Calculated properties

DFT (r2SCAN) gives a (100)-oriented high-temperature La₂WO₆ surface (11.0 Å film) a surface energy of 1.03 J/m². hybrid DFT (HSE06) predicts that a (10-10) film of LiLaAg2P2 (about 15 Å thick (on the ordered crystal's own axes), with Au for the outermost Ag) has a theoretical smallest direct gap of 0.784 eV. r2SCAN-L gives Se_S (3-fold site) in Hf₅S₈ (space group #166) (1 in 16) a density of states within about 0.4 eV of the Fermi level of 0.326 states/eV per atom. HSE12s predicts that a two-dimensional (2D) nanosheet of ordered InTe₀.₅Se₀.₅ (space group #164) (2 layers) has an electron affinity of 4.40 eV.